Computed values

Compound & Space group & System & Functional & Remark & Bond length d of the most stretched Ta–Ta pair at a tensile strain of 20% [Å] \\
\hline
Ta & No. 229 & tensile loading in the [111] direction, uniaxial stress state & DFT (r2SCAN) & the structure may change to another form before the highest stress; past the first instability in r2SCAN & 3.432 \\